Formula & Symmetry & Case & Theory & Remark & Result \\
\hline
palladium boride (Pd3B) & Pnma, orthorhombic & - & GGA-PBEsol & - & density of states within about 0.4 eV of the Fermi energy 0.388 states/eV per atom \\
hexagonal GaTe & P63/mmc & Si substituting for Te, 25% Si & rVV10 & - & density of states within about 0.4 eV of the Fermi energy 0.118 states/eV per atom \\
MnFePt4Ga2 intermetallic & P4/mmm, tetragonal & Os replacing Fe, 1 in 4 & r²SCAN & doubtful & density of states within about 0.4 eV of the Fermi energy 0.388 states/eV per atom; total spin moment ms of the cell 30.19 μB \\
scandium titanium nitride (Sc3TiN4) & Cmmm, orthorhombic & neutral Sc vacancy defect (site 1 of 2), 32-atom cell & HSE03 & - & density of states within about 0.4 eV of the Fermi energy 0.096 states/eV per atom \\
Ti3TaAl2N2 & P3m1 & - & rev-vdW-DF2 & - & density of states within about 0.4 eV of the Fermi energy 0.428 states/eV per atom \\
Fe4Ni5PtCu2 intermetallic & I4/mmm, tetragonal & - & GAM & - & density of states within about 0.4 eV of the Fermi energy 0.793 states/eV per atom; spin polarisation near the Fermi level -62.33 %; largest single-site spin moment (m_max) 2.878 μB \\
TiWCoPt intermetallic & Pmmm, orthorhombic & Sc replacing Ti, 1 in 8 & r²SCAN & - & density of states within about 0.4 eV of the Fermi energy 0.835 states/eV per atom \\
ZrCu2Sn intermetallic & P6_3/mmc, hexagonal & Hf replacing Zr, 1 in 8 & GGA-PBEsol & - & density of states within about 0.4 eV of the Fermi energy 0.301 states/eV per atom \\
Ti4BN2 & Cmcm & neutral N vacancy, 42-atom cell & r2SCAN+D3(BJ) & - & density of states within about 0.4 eV of the Fermi energy 0.470 states/eV per atom \\
Hf4AuGeN2 & P-6m2, hexagonal & Ga replacing Au, 1 in 4 & HSE & doubtful & density of states within about 0.4 eV of the Fermi energy 0.310 states/eV per atom \\
potassium ruthenium bromide (K2RuBr6) & C2/m, monoclinic & neutral interstitial H, 36-atom cell & GGA-PBEsol & - & density of states within about 0.4 eV of the Fermi energy 0.461 states/eV per atom; spin polarisation near the Fermi level -71.00 %; total spin moment ms of the cell 7 μB; largest single-site spin moment (m_max) 1.248 μB \\
Mn2CoSi & Pmmm & Ge substituting for Si, 1 in 8 & r²SCAN & doubtful & density of states within about 0.4 eV of the Fermi energy 0.455 states/eV per atom; spin polarisation near the Fermi level 87.66 %; total spin moment ms of the cell 24 μB; largest single-site spin moment (m_max) 3.308 μB \\
calcium gold copper germanide (Ca2AuCu3Ge4) & P-4m2, tetragonal & neutral Au-on-Ge antisite (site 1 of 3), 30-atom cell & r²SCAN & - & density of states within about 0.4 eV of the Fermi energy 0.370 states/eV per atom \\
Sn3SiGe4 & Amm2 & neutral Si-on-Ge antisite (site 2 of 3), 32-atom cell & r²SCAN & - & density of states within about 0.4 eV of the Fermi energy 0.070 states/eV per atom \\
Pt3In4 & R-3m & - & GGA-PBEsol & - & density of states within about 0.4 eV of the Fermi energy 0.413 states/eV per atom \\
niobium cobalt telluride (NbCo2Te3) & P2_1/m, monoclinic & - & rVV10 & - & density of states within about 0.4 eV of the Fermi energy 0.772 states/eV per atom; spin polarisation near the Fermi level -32.80 %; largest single-site spin moment (m_max) 1.252 μB \\
molybdenum nickel nitride (Mo3Ni2N) & P4_132, cubic & - & r2SCAN+SOC & - & density of states within about 0.4 eV of the Fermi energy 0.607 states/eV per atom \\
Hf5C3Sn2 & C2/m & Si substituting for C (site 2 of 2), 1 in 9 & GGA-PBEsol & - & density of states within about 0.4 eV of the Fermi energy 0.283 states/eV per atom \\
Zr2AuAl2 intermetallic & P4/mbm, tetragonal & Pt replacing Au, 1 in 8 & HSE & - & density of states within about 0.4 eV of the Fermi energy 0.291 states/eV per atom \\
NbMnIrAl intermetallic & F-43m, cubic & Ga replacing Al, 25% Ga & DFT-LDA & doubtful: the average over energy may be far from the value at the Fermi level itself, and can even change the other way & density of states within about 0.4 eV of the Fermi energy 0.316 states/eV per atom \\
Sr2ZnGa3Al4 intermetallic & P-4m2, tetragonal & - & BEEF-vdW & - & density of states within about 0.4 eV of the Fermi energy 0.258 states/eV per atom \\
Sc2CS & R-3m, rhombohedral & neutral Sc vacancy defect, 28-atom cell & r²SCAN & - & density of states within about 0.4 eV of the Fermi energy 0.379 states/eV per atom \\
TaCo7 intermetallic & Fm-3m, cubic & neutral Ta vacancy defect, 32-atom cell & r2SCAN+rVV10 & - & density of states within about 0.4 eV of the Fermi energy 0.768 states/eV per atom; spin polarisation near the Fermi level -68.74 %; total spin moment ms of the cell 43.09 μB; largest single-site spin moment (m_max) 2.082 μB \\
Ti2Ir2Co2ZnAl & P-4m2, tetragonal & neutral Zn-on-Ti antisite (site 1 of 2), 32-atom cell & r²SCAN & - & density of states within about 0.4 eV of the Fermi energy 0.406 states/eV per atom; spin polarisation near the Fermi level 18.23 %; total spin moment ms of the cell 4.232 μB; largest single-site spin moment (m_max) 1.097 μB \\